Computed values

formula; space group; functional; CIELAB lightness L*; CIE a*; CIELAB b*; C* value in CIELAB color space
SnZrHfC; #164; DFT-r2SCAN; 74; 1; -2; 2
Zn5Ag2Rh; #139; DFT-r2SCAN; 80; 7; 6; 9
Ce2Rh6H; Fm-3m; DFT-r2SCAN; 74; 18; -3; 18
Sn4Pd3Sr2; #69; DFT-r2SCAN; 81; 0.00; 4; 4